Simulation summary

## Nb7Fe6 in R-3m
r2SCAN meta-GGA results
total magnetic moment per atom: 1.0 Bohr magnetons per atom

## trigonal Co2CuNi2 in P-3m1, (10-10) facet, slab thickness = 4.3 Å
DFT (PBEsol) results
near-Fermi-level density of states (DOS, window half-width ≈ 0.2 eV): 1.296 states/eV per atom
degree of spin polarisation around EF: -74.77 %
largest on-site spin moment: 1.920 μB